Calculated properties

formula  space group  case  method  average volume per atom [Å3/atom]
Rb2GeCl5Br  I4mm  -  hybrid DFT (HSE06)  29.9
SnGe  P-3m1  at 4 gigapascals  vdW-DF3-opt1  26.6
Cu3PTe4  P-43m  -  rSCAN  25.7
B3As2N  P3m1  -  DFT (PBEsol)  11.1